First-principles data

Ga4Al2N4SbP in Cm, +1.5% biaxial strain in the (100) plane
functional: hybrid DFT (HSE06)
volume per atom: 14.9 Å³ per atom

RbAgNa2SeS in Imm2
functional: DFT (r2SCAN)
remark: without LO-TO splitting
highest phonon wavenumber at q = 0 (without LO–TO splitting): 266 cm⁻¹